Calculated properties

Crystal, Space group, Method, Result
orthorhombic Ca3Ag9Ga2, Immm, DFT (r2SCAN), unscreened plasma energy of free electrons 4.60 eV; least unscreened plasma energy over polarisations 3.81 eV; lowest plasmon 8.62 eV; plasmonic quality −ε1/ε2 at 633 nm 1.4; sunlight absorbed by an opaque piece 22 %; daylight through a 10 nm film 35 %
orthorhombic Sr2InGeS5, Cmc21, hybrid DFT (HSE06), calculated band gap with spin-orbit coupling 0.00 eV
monoclinic Pd2Al5, C2/c, DFT (r2SCAN), plasma frequency 4.44 eV; rms Fermi velocity 7.55 ×10⁵ m/s; resistivity times mean free path 20.4 ×10⁻¹⁶ Ω m²; lowest plasma frequency 3.84 eV; highest plasma frequency 4.82 eV; resistivity times mean free path along best axis 17.9 ×10⁻¹⁶ Ω m²
orthorhombic Sr3Ga2Sn3, Cmcm, DFT (r2SCAN), unscreened plasma energy of free electrons 2.00 eV; least unscreened plasma energy over polarisations 1.55 eV; lowest plasmon 11.94 eV; sunlight absorbed by an opaque piece 48 %; daylight through a 10 nm film 20 %; width of hyperbolic range 0.00 eV
cubic SrPdH3, Pm-3m, DFT (r2SCAN), wavelength (dip in reflectance) 530 nm; reflectance (dip in reflectance) 8 %
tetragonal Ti2CuZn, P4/mmm, DFT (r2SCAN), site moments (Ti) 0.70 μB; site moments (Cu) 0.07 μB
tetragonal Ti2Ni2Ga, P42/mnm, DFT (r2SCAN), resistivity times mean free path along worst axis 26.6 ×10⁻¹⁶ Ω m²
Ba2BiOsO6, R-3, DFT (r2SCAN), electron density of states mass 1.0 m_e; effective density of conduction states at 300 K 2.6e+19 per cm³; distance to the next conduction band of its spin 0.04 eV; hole mass 2.1 m_e; hole density of states mass 3.4 m_e; effective density of valence states at 300 K 1.6e+20 per cm³
monoclinic Na3Tl3CrBr8, C2/m, r²SCAN+U+rVV10, nearest neighbours (Cr–Br) 2.59 Å; nearest neighbours (Na–Br) 2.92 Å; nearest neighbours (Tl–Br) 3.26 Å
monoclinic Sr2UAmO6, P21/c, r²SCAN+U, mean Bader charge (Sr) 1.61 e; mean Bader charge (U) 2.75 e; mean Bader charge (Am) 2.06 e; mean Bader charge (O) -1.34 e
monoclinic K2Tl3GaI6, C2/m, r²SCAN+rVV10, volume 41.1 Å³/atom
CuTaS2, P63/mmc, DFT (r2SCAN), wavelength (dip in reflectance) 460 nm; reflectance (dip in reflectance) 26 %
monoclinic VTeSe, C2/m, r²SCAN+rVV10, elastic constant (C44) 42.0 GPa; elastic constant (C55) 10.9 GPa; elastic constant (C66) 7.6 GPa; elastic constant (C15) -1.1 GPa; elastic constant (C25) 0.7 GPa; elastic constant (C35) -11.4 GPa
monoclinic Mg4PdSb, C2/c, DFT (r2SCAN), width of hyperbolic range 0.00 eV; mean interband ε2 from 800 to 2500 nm 32
triclinic BaCoP2O7, P-1, r²SCAN+U, bulk modulus 61 GPa
orthorhombic BaCa3Ni, Pmn21, r²SCAN+rVV10, daylight through a 10 nm film 45 %; width of hyperbolic range 0.00 eV; mean interband ε2 from 800 to 2500 nm 34